Q: What does DFT (PBEsol) give for BaIn2Te2Se2 (C2)?
A: The v_t (polycrystal) is 1.642 km s⁻¹ and the elastic-constant Debye temperature T_D is 168.9 K.

Q: What does DFT (PBEsol) give for KNaIn2I2Br2 (P2/m)?
A: The v_t (polycrystal) is 1.298 km s⁻¹ and the elastic-constant Debye temperature T_D is 130.9 K.

Q: What does DFT (PBEsol) give for rhombohedral barium gold phosphide Ba2AuP (R3m)?
A: The v_t (polycrystal) is 1.522 km s⁻¹ and the elastic-constant Debye temperature T_D is 154.8 K.

Task: estimate the DFT (PBEsol) result for Rb3Br2Cl (Cmcm).
Answer: v_t (polycrystal) 1.440 km s⁻¹ and elastic-constant Debye temperature T_D 141.9 K

Task: estimate the PET-OMAD-S (machine-learned potential) result for NaCu2PSeS3 (Cm).
Answer: v_t (polycrystal) 2.266 km s⁻¹ and elastic-constant Debye temperature T_D 283.3 K

Q: What does r2SCAN meta-GGA give for monoclinic gallium aluminum antimonide Ga2Al3Sb5 (C2)?
A: The v_t (polycrystal) is 2.656 km s⁻¹ and the elastic-constant Debye temperature T_D is 284.8 K.

Q: What does DFT (PBEsol) give for In3BP4 (Pmm2)?
A: The v_t (polycrystal) is 2.896 km s⁻¹ and the elastic-constant Debye temperature T_D is 347.1 K.

Task: estimate the r2SCAN meta-GGA result for orthorhombic Sn2GeSiO8 (Cmmm).
Answer: v_t (polycrystal) 4.517 km s⁻¹ and elastic-constant Debye temperature T_D 688.6 K

Task: estimate the EAM (force field) result for orthorhombic Ta-Mo-Pt compound TaMo2Pt (Ama2).
Answer: v_t (polycrystal) 2.534 km s⁻¹ and elastic-constant Debye temperature T_D 331.8 K

Task: estimate the DFT (PBEsol) result for Hf2TaIrO8 (Cmm2).
Answer: v_t (polycrystal) 2.852 km s⁻¹ and elastic-constant Debye temperature T_D 419.0 K

Task: estimate the DFT (PBEsol) result for monoclinic HfPbGe2O8 (P2/m).
Answer: v_t (polycrystal) 3.329 km s⁻¹ and elastic-constant Debye temperature T_D 493.2 K

Q: What does PET-OMAD-S (machine-learned potential) give for orthorhombic Ti-Ta-Mo-W compound Ti3Ta6MoW2 (Immm)?
A: The v_t (polycrystal) is 1.730 km s⁻¹ and the elastic-constant Debye temperature T_D is 227.2 K.

Task: estimate the PBE0 result for triclinic Al4SeS5 (P1).
Answer: v_t (polycrystal) 3.071 km s⁻¹ and elastic-constant Debye temperature T_D 356.4 K

Task: estimate the DFT-LDA result for Ga2SeTe2 (Imm2).
Answer: v_t (polycrystal) 1.889 km s⁻¹ and elastic-constant Debye temperature T_D 204.9 K

Q: What does MACE-MPA-0 (machine-learned potential) give for tetragonal Mg4Zn2GeO8 (I4/mmm)?
A: The v_t (polycrystal) is 4.162 km s⁻¹ and the elastic-constant Debye temperature T_D is 630.2 K.

Q: What does PET-OMat-S (machine-learned potential) give for orthorhombic Ba-Pt-Au compound BaPtAu4 (Cmmm)?
A: The v_t (polycrystal) is 1.497 km s⁻¹ and the elastic-constant Debye temperature T_D is 178.4 K.

Task: estimate the DFT (PBEsol) result for tetragonal Mn-Fe-Co compound MnFe2Co3 (P4/mmm).
Answer: v_t (polycrystal) 3.707 km s⁻¹ and elastic-constant Debye temperature T_D 550.1 K

Task: estimate the DFT (PBEsol) result for monoclinic Pb4Cd2Se3STe2 (Cm).
Answer: v_t (polycrystal) 1.639 km s⁻¹ and elastic-constant Debye temperature T_D 181.6 K

Task: estimate the DFT (PBEsol) result for BaCd2Pb3S6 (C2/m).
Answer: v_t (polycrystal) 1.816 km s⁻¹ and elastic-constant Debye temperature T_D 208.6 K

Q: What does DFT (PBEsol) give for orthorhombic Cd5SSe3Te (Imm2)?
A: The v_t (polycrystal) is 1.656 km s⁻¹ and the elastic-constant Debye temperature T_D is 181.7 K.

Q: What does r2SCAN+D3(BJ) give for monoclinic Hg3SbAs2P3 (Cm)?
A: The v_t (polycrystal) is 1.445 km s⁻¹ and the elastic-constant Debye temperature T_D is 161.7 K.

Q: What does DFT (PBEsol) give for rhombohedral manganese rhodium fluoride MnRhF6 (R-3) (remark: not the ground state)?
A: The v_t (polycrystal) is 1.630 km s⁻¹ and the elastic-constant Debye temperature T_D is 237.1 K.

Q: What does DFT (PBEsol) give for tetragonal barium cobalt nickel arsenide BaCoNiAs2 (I-4m2)?
A: The v_t (polycrystal) is 2.070 km s⁻¹ and the elastic-constant Debye temperature T_D is 258.6 K.

Task: estimate the HSE06 hybrid DFT result for orthorhombic manganese indium boride Mn2InB2 (Cmmm).
Answer: v_t (polycrystal) 3.414 km s⁻¹ and elastic-constant Debye temperature T_D 524.8 K

Task: estimate the HSE06 hybrid DFT result for Ta2Nb4Mo3W3 (I4/mmm).
Answer: v_t (polycrystal) 2.156 km s⁻¹ and elastic-constant Debye temperature T_D 284.6 K

Task: estimate the DFT (PBEsol) result for monoclinic Ag2Ga2S3Te (C2).
Answer: v_t (polycrystal) 1.913 km s⁻¹ and elastic-constant Debye temperature T_D 225.9 K

Q: What does PET-OMat-S (machine-learned potential) give for hexagonal Hf-Ti-Mn-Al compound Hf2TiMnAl3 (P6mm)?
A: The v_t (polycrystal) is 2.846 km s⁻¹ and the elastic-constant Debye temperature T_D is 367.5 K.

Q: What does HSE06 hybrid DFT give for tetragonal Ti-Cu-Al compound TiCuAl2 (I-4m2)?
A: The v_t (polycrystal) is 3.519 km s⁻¹ and the elastic-constant Debye temperature T_D is 474.9 K.

Q: What does DFT (PBEsol) give for tetragonal calcium gold manganese silicide CaAuMnSi2 (I-4m2)?
A: The v_t (polycrystal) is 2.787 km s⁻¹ and the elastic-constant Debye temperature T_D is 356.6 K.

Q: What does DFT (PBEsol) give for monoclinic magnesium lead sulfide MgPb3S4 (C2/m)?
A: The v_t (polycrystal) is 2.145 km s⁻¹ and the elastic-constant Debye temperature T_D is 247.6 K.

Task: estimate the DFT (PBEsol) result for orthorhombic GaAsO4 (Cmmm).
Answer: v_t (polycrystal) 4.325 km s⁻¹ and elastic-constant Debye temperature T_D 673.0 K

Q: What does DFT (PBEsol) give for monoclinic magnesium mercury oxide Mg3HgO4 (C2/m)?
A: The v_t (polycrystal) is 3.010 km s⁻¹ and the elastic-constant Debye temperature T_D is 455.2 K.